We ran PBEsol on HgMnSSe [Cm] (+1.5% (001) biaxial strain) and found that its lattice constant a is 7.095 Å, its lattice constant b is 4.192 Å, its lattice constant c is 6.655 Å, its density is 6.151 g/cm³, its mean distance to the nearest neighbour is 2.431 Å and its shortest distance from Mn to its first shell of neighbours is 2.341 Å.

When CNb2 [P-3m1] (P = 6 GPa) is calculated with PBE, the lattice constant a is 3.111 Å, the lattice constant c is 4.945 Å, the density is 7.924 g/cm³, the mean distance to the nearest neighbour is 2.184 Å, the shortest distance from Nb to its first shell of neighbours is 2.184 Å and the longest distance from Nb to its first shell of neighbours is 2.184 Å. When CNb2 (Mo2C type, P-3m1) at ambient pressure is measured, the density is 7.85 g/cm³ (x-ray). When CNb2 (Mo2C type, pseudohexagonal, P-3m1) at ambient pressure is measured, a = 3.128, c = 4.974 Å.

We ran PBE+D3(BJ) on AlAs2I2V [Cm] ([010] axis strained uniaxially by -4.5%) and found that its lattice constant a is 14.88 Å, its lattice constant b is 3.526 Å, its lattice constant c is 6.035 Å, its density is 5.359 g/cm³, its mean distance to the nearest neighbour is 2.561 Å and its shortest distance from As to its first shell of neighbours is 2.437 Å.

When CoGePt3Si3 [Pm] is calculated with PBE, the lattice constant a is 5.508 Å, the lattice constant b is 3.562 Å, the lattice constant c is 6.011 Å, the density is 11.28 g/cm³, the mean distance to the nearest neighbour is 2.403 Å and the β of the conventional cell is 90.69 °.